Computed values

AlBe3AgO5 (R3m) by TASK => calculated band gap 2.94 eV
BiTlCs2Br6 (C2/m) by r²SCAN+rVV10 => crystal density 4.88 g/cc, energy relative to competing phases 37 meV/atom, energy of cohesion 2.90 eV/atom